(2×1) Ge(100) with one fluorine atom chemisorbed on each atom of the surface dimers, etch step (*Ge)2GeF2 + HCl(g) → (*Ge)GeClF2 + *GeH (HCl breaking the Ge-Ge back bond; once the site has reacted with 1 F2), 1.28 nm² supercell
functional: transition-state theory on RPBE//r²SCAN+rVV10
remark: r2SCAN+rVV10 missed its lab check on barriers
log10 reaction rate (s⁻¹ per free site, from gas, 1 Torr, 25 °C): -27.3
log10 reaction rate (s⁻¹ per free site, from gas, 1 Torr, 250 °C): -14.5
log10 reaction rate (s⁻¹ per free site, from gas, 1 Torr, 600 °C): -7.5

wurtzite AlN (space group P63mc), C on N's site next to Ge on Al's site, charge +1, spin 1/2, about Cs symmetry
functional: r²SCAN on HSE06 geometries
total spin population on the Al atoms: 0.10 electrons
total spin population on the C atoms: 0.59 electrons
total spin population on the Ge atoms: 0.00 electrons
total spin population on the N atoms: 0.31 electrons